Simulation summary

formula & symmetry & theory & CBM effective mass [mₑ] \\
\hline
TiSiO4 & F-43m & DFT (PBEsol) & 3.51 \\